First-principles data

| crystal | symmetry | case | theory | remark | result |
|---|---|---|---|---|---|
| intermetallic Mg2Rh2Zn | P4/mbm | (101) face, 13.2 Å thick layer | HSE06 | doubtful | density of states within about 0.2 eV of the Fermi level 0.257 states/eV per atom |
| La3CoAl3Sn2 | P-62m | - | PBEsol | - | formation energy -0.6 eV/atom |
| Ta2W3Al6 | Amm2 | - | PET-OMAD-S (machine-learned potential) | - | volume 15 Å³/atom |
| BiTeSe4 | P-1 | Sn_Bi center, substitution level 1/6 | LDA | - | density of states within about 0.4 eV of the Fermi level 0.500 states/eV per atom |
| intermetallic Y2IrIn | P4/mmm | (110) face, 9.7 Å thick layer | HSE06 | - | density of states within about 0.2 eV of the Fermi level 0.544 states/eV per atom |
| intermetallic MoPd5 | Cmmm | neutral V_Mo center, in the molybdenum-rich limit, using a cell of 36 atoms | r2SCAN | - | formation energy 1.0 eV |
| magnesium nickel oxide (MgNiO3) | R-3 | (0001) face, 18.0 Å thick layer | r2SCAN+rVV10 | - | ionization potential 7.7 eV |
| rubidium lithium bromide (RbLiBr2) | Immm | (100) face, 10.7 Å thick layer | HSE06 | - | ionization potential 6.7 eV |
| InLaCa2Se3S | Pm | - | HSE06 | - | hole mass (harmonic mean over directions) 0.466 m_e; energy of mixing from Ca2LaInSe4 and Ca2LaInS4 in the P2/m structure 2.196 meV/atom |
| intermetallic TaCoNi2 | I-4m2 | - | LDA | - | density of states within about 0.2 eV of the Fermi level 0.940 states/eV per atom; mean Fermi velocity 2.122 10⁵ m/s |
| InTi4C2P | P-6m2 | Sc_Ti center (site 2 of 2), substitution level 1/16 | r2SCAN | - | lattice constant a 3.172 Å; lattice constant c 12.86 Å; mean distance from the doped site to its 3 nearest neighbours 2.247 Å; change in volume per atom 1.295 % |
| intermetallic Ca3Ag2Ga | P4/mmm | - | HSE06 | - | formation energy -0.3 eV/atom |
| Co3Si | P63/mmc | V substituting for Si, 1 in 6 | PET-OMat-S (machine-learned potential) | - | substitution energy 0.5 eV |
| barium ruthenium phosphide (BaRuP) | P4/nmm | - | vdW-DF2 | - | density of states within about 0.2 eV of the Fermi level 0.628 states/eV per atom; shear modulus (Hill average) 19.12 GPa; Young's modulus (Hill average) 48.64 GPa; elastic constant C11 101.3 GPa; elastic constant C12 31.28 GPa; elastic constant C13 14.60 GPa |
| magnesium cadmium zinc telluride (Mg2CdZn2Te5) | I-4m2 | Bi_Mg center, substitution level 1/6 | r2SCAN | - | lattice constant a 4.472 Å; lattice constant c 32.62 Å; change in volume per atom 2.184 % |
| intermetallic RuCo2Cu2Al5 | Amm2 | - | HSE06 | - | density of states within about 0.4 eV of the Fermi level 0.185 states/eV per atom; spin polarisation near the Fermi level 11.98 %; largest spin moment on one atom 1.603 μB |
| intermetallic Nb4W2Mo3 | P-3m1 | (11-20) face, 6.8 Å thick layer | PBEsol | - | work function 4.7 eV |
| barium aluminum germanide (Ba3Al2Ge4) | C2/m | - | HSE06 | - | theoretical band gap 0.0 eV |
| intermetallic FePt2Ni | I-4m2 | (100) face, 3.7 Å thick layer | r2SCAN | - | mean distance to the nearest neighbour 2.448 Å; distance between the film's outermost nuclei 1.911 Å; shortest distance between two atoms 2.370 Å |
| RuFeIrSi | F-43m | (110) surface, 6.2 Å film | r2SCAN+rVV10 | - | work function 4.9 eV |
| GaGe2Bi | I-42d | - | HSE06 | - | density of states within about 0.2 eV of the Fermi level 0.035 states/eV per atom |
| permingeatite (Cu3SbSe4) | - | - | r2SCAN+SOC | - | density of states within about 0.4 eV of the Fermi level 0.335 states/eV per atom |
| rubidium cobalt nickel sulfide (Rb2CoNi2S4) | Fmmm | neutral Ni_Co center, cell size N_atoms = 36 | r2SCANh | - | theoretical widest gap near the Fermi level 1.585 eV; theoretical gap between filled and empty levels 1.585 eV; net spin moment of the cell 3 μB; largest spin moment on one atom 1.098 μB |
| Al5AsP3Sb | Cm | - | r2SCAN | - | hole mass (harmonic mean over directions) 0.348 m_e; shear modulus (Hill average) 46.03 GPa; Young's modulus (Hill average) 115.7 GPa; energy of mixing from Al5As4Sb and Al5P4Sb in the Imm2 structure 2.367 meV/atom; Poisson's ratio (Hill average) 0.256; Vickers hardness (empirical estimate) 6.950 GPa |
| Bi2STeI2 | Pm | - | PET-OMat-S+D3(BJ) (machine-learned potential) | - | formation energy -0.5 eV/atom |
| MoNi8 | I4/mmm | (100) surface, 11.2 Å film | r2SCAN | doubtful: it includes the strain energy of another functional's geometry | surface energy 2.6 J/m2 |
| NiF3 | - | (11-20) film, about 10 Å thick, with H for the outermost F | r2SCAN | - | work function 6.5 eV |
| intermetallic PtZn3 | I4/mmm | (100) face, 3.7 Å thick layer | HSE06 | doubtful | work function 3.4 eV |
| Ru2B3 | P63/mmc | Zr substituting for Ru, 1 in 16 | optB86b-vdW | doubtful: it includes the strain energy of another functional's geometry | substitution energy 1.0 eV |
| intermetallic PdCd | P4/mmm | (110) face, 10.6 Å thick layer | r2SCAN+rVV10 | - | work function 4.3 eV |
| EuBrI | Pnma | neutral V_Br center, cell size N_atoms = 24 | PBEsol | - | mean outward shift of the defect site's first shell of neighbours -0.008 Å; largest shift of a host atom 0.152 Å |
| half-Heusler MgPdSb | F-43m | (110) surface, 15.5 Å film | r2SCAN | - | work function 4.4 eV |